DFT results

With r2SCAN+rVV10, we obtain for one Ar atom on free-standing pristine monolayer InSe (at the transition state for passing through) a perpendicular distance to the sheet mid-plane of 2.01 Å, a net Bader charge of argon of -0.11 e, a shortest guest–sheet Ar–In distance of 2.69 Å, a shortest guest–sheet Ar–Se distance of 2.80 Å, an enlargement of the opening, measured as the mean in-plane movement of the guest's nearest neighbours away from it of 0.38 Å and a maximum atomic displacement Δr_max within the membrane of 0.44 Å.

With r2SCAN+rVV10//rev-vdW-DF2, we obtain for the reaction Me-amd* + O* → CH3NC(CH3)NCH2* + OH* on Ru(10-15) (Me-amd: N,N'-dimethylacetamidinate) (remark: not checked against measurements) a ΔE_r (each adsorbed species calculated separately) of 0.24 eV.

With r2SCAN, we obtain for an O atom (bonded to 2 In and 2 Zn; 2.69 Å from the defect) at interstitial H (charge -1; as H on metal; nearest metals Ga at 1.6 Å, Zn at 1.8 Å, Ga at 3.0 Å, Zn at 3.2 Å and Ga at 3.3 Å) in amorphous InGaZnO4 of low density (5.24 g/cm³) (remark: not checked against measurements; a learned potential made the glass; usually not the lowest form at this charge; without the cell's charged background, about 0.2 eV higher per unit of positive charge; with the core hole its sign may differ) an O 1s binding energy shift without final-state effects, relative to the O average in the defect-free film of 0.10 eV and a defect-induced initial-state shift in the O 1s binding energy of the same atom of -0.04 eV.

With rev-vdW-DF2//r2SCAN+rVV10, we obtain for the reaction O-H* + Ru(cymene)(chd) → O-Ru(chd)(cymene·H)* (Ru(cymene)(chd) = (1,3-cyclohexadiene)(p-cymene)ruthenium) on Cu2O(100) with 5.6 bridging OH per nm² (a model of copper's native oxide) (1.43 nm² cell) (remark: r2SCAN+rVV10 missed its lab check on barriers; a lower path may exist) an E_TS relative to the separated reactants of 0.85 eV.